DFT results

Crystal & Space group & System & Theory & Elastic dipole P at charge +1, Fermi level at the valence band maximum, with Pij = P δij (positive for expansion of the host) [eV] \\
\hline
cubic indium(III) phosphide & F-43m & point defect Se_P, global-minimum configuration found for each charge state & DD-r2SCAN & 3.8 \\